Compound, Theory, Lattice constant a [Å], Lattice constant c [Å], experimental value
hexagonal GST225, rVV10, 4.351, 17.36, "a = 4.2, c = 17.2 Å (stable trigonal, electron diffraction)"